DFT results

PET-OMat-S (machine-learned potential) run on EuAg2Si2 (I4/mmm), -0.8% (110) biaxial strain finished: energy relative to the unstrained cell = 1.113 meV/atom, mean in-plane stress, positive in tension = -1.158 GPa